Al4As4InSb in R3m, #160 by MACE-MPA-0 (machine-learned potential) -> bulk modulus 64 GPa